DFT results

amorphous HfO2 film surface with an areal OH density of 6.7/nm², reaction O-H* + Ru(EtCp)2 → O-Ru(EtCp)* + EtCpH (Ru(EtCp)2 = bis(ethylcyclopentadienyl)ruthenium), 1.19 nm² cell by ωB97M-V//r2SCAN+rVV10 (remark: r2SCAN+rVV10 missed its lab check on barriers; crowded by its periodic images; one patch of a glass that a learned potential made) → activation energy from the adsorbed state 2.43 eV
gas-phase reaction Al(N(CH3)2)2(dmap) → AlH(N(CH3)2)(dmap) + CH3NCH2, dmap: 1-dimethylamino-2-propoxide by transition-state theory on ωB97M-V//PBE0-D3(BJ) with Lindemann falloff (remark: this method missed its lab check on main-group rates) → log10(k_uni/s⁻¹) at 300 °C, 100 Pa N2 buffer gas -6.7